Calculated properties

Within r2SCAN+D3(BJ), Hf2SnPtSe8 (space group P2/m) is found to have a softest optical mode frequency at q = 0 (negative if unstable) of -57.12 cm⁻¹. Within PBEsol, Ta2Nb2CN3 (space group P3m1, trigonal) is found to have a softest optical mode frequency at q = 0 (negative if unstable) of 102.5 cm⁻¹, a phonon-limited basal-plane resistivity at 300 K of 42.84 uOhm cm, a c-axis ρe-ph at 300 K of 353.9 uOhm cm, an electron-phonon coupling constant λ of 0.938 and a mean free path of electrons at 300 K of 2.418 nm. Within PBEsol, Ga2B2As2PSb (space group P2) is found to have a softest optical mode frequency at q = 0 (negative if unstable) of 88.11 cm⁻¹. HfCdN2 (space group R-3m, rhombohedral) (lattice fixed to that of MgHfN2) was studied in GAM, where its softest optical mode frequency at q = 0 (negative if unstable) equals 96.35 cm⁻¹. ThSF2 (space group Pmmn, orthorhombic) was studied in SevenNet-0+D3(BJ) (machine-learned potential), where its softest optical mode frequency at q = 0 (negative if unstable) equals 58.30 cm⁻¹. Within HISS, WTaC2 (space group Pmm2) is found to have a softest optical mode frequency at q = 0 (negative if unstable) of 149.1 cm⁻¹. Within MACE-MPA-0 (machine-learned potential), TlNaSe2 (space group P-6m2, hexagonal) is found to have a softest optical mode frequency at q = 0 (negative if unstable) of 36.18 cm⁻¹. Within PBEsol, AgTe2S (space group Cm, monoclinic) is found to have a softest optical mode frequency at q = 0 (negative if unstable) of 54.69 cm⁻¹ and a mean free path of electrons at 300 K of 2.611 nm. CuAsTe (space group P-3m1, trigonal) was studied in LDA, where its softest optical mode frequency at q = 0 (negative if unstable) equals 37.93 cm⁻¹. SnZnAg2STe3 (space group Cm, monoclinic) was studied in PET-OMat-S (machine-learned potential), where its softest optical mode frequency at q = 0 (negative if unstable) equals 33.80 cm⁻¹. Within PBEsol, GaPdV2 (space group P4/mmm, tetragonal) is found to have a softest optical mode frequency at q = 0 (negative if unstable) of 158.5 cm⁻¹. Cs2Hg3Ti2S8 (space group P-1) was studied in PBEsol, where its softest optical mode frequency at q = 0 (negative if unstable) equals 23.87 cm⁻¹, its orientationally averaged electronic relative permittivity εr,∞ equals 5.911 and its long-wavelength index of refraction (isotropic average) equals 2.431. Within LDA, CuAu-ordered AlCuSe2 (space group P-4m2, tetragonal) is found to have a softest optical mode frequency at q = 0 (negative if unstable) of 54.64 cm⁻¹. Within PET-OMAD-S (machine-learned potential), Cd4Hg2STe5 (space group P3m1) (-2% biaxial strain in the (0001) plane) is found to have a softest optical mode frequency at q = 0 (negative if unstable) of 14.24 cm⁻¹. Within LDA, Sr3BaS4 (space group P4/mmm, tetragonal) is found to have a softest optical mode frequency at q = 0 (negative if unstable) of 53.04 cm⁻¹, an orientationally averaged electronic relative permittivity εr,∞ of 5.035, a long-wavelength index of refraction (isotropic average) of 2.244 and a birefringence n∥ − n⊥ relative to the optic axis of -0.001. Pt5AlP (space group P4/mmm, tetragonal) was studied in r2SCAN, where its softest optical mode frequency at q = 0 (negative if unstable) equals 65.80 cm⁻¹. Within HSE06, SrAg2SiS4 (space group I222) is found to have a softest optical mode frequency at q = 0 (negative if unstable) of 20.39 cm⁻¹. Within r2SCAN, AlPd2 (space group I4/mmm) (on the lattice of AlAu2) is found to have a softest optical mode frequency at q = 0 (negative if unstable) of 89.10 cm⁻¹. Within r2SCAN, PbSi4C5 (space group P3m1, trigonal) is found to have a softest optical mode frequency at q = 0 (negative if unstable) of 82.47 cm⁻¹, a direction-averaged lattice contribution to the thermal conductivity at 300 K of 125.7 W m-1 K-1, an in-plane (⊥ c) lattice thermal conductivity at 300 K of 171.3 W m-1 K-1 and a directionally averaged lattice thermal conductivity at 300 K without isotope scattering of 135.1 W m-1 K-1. Rh2CoTa (space group P4/mmm, tetragonal) was studied in r2SCAN, where its softest optical mode frequency at q = 0 (negative if unstable) equals 130.7 cm⁻¹. Within r2SCAN+D3(BJ), SbSeBr (space group P21/m) is found to have a softest optical mode frequency at q = 0 (negative if unstable) of 43.31 cm⁻¹. Cr3Ga (space group Fm-3m) was studied in PBEsol, where its softest optical mode frequency at q = 0 (negative if unstable) equals 177.7 cm⁻¹. Within PBEsol, Nb2LuLaO8 (space group Cm, monoclinic) (ε_biax = +1% in the (001) plane) is found to have a softest optical mode frequency at q = 0 (negative if unstable) of -36.80 cm⁻¹, an orientationally averaged electronic relative permittivity εr,∞ of 5.345 and a long-wavelength index of refraction (isotropic average) of 2.312. Ta2SrBaO6 (space group P4/mmm, tetragonal) was studied in vdW-DF2, where its softest optical mode frequency at q = 0 (negative if unstable) equals 77.28 cm⁻¹.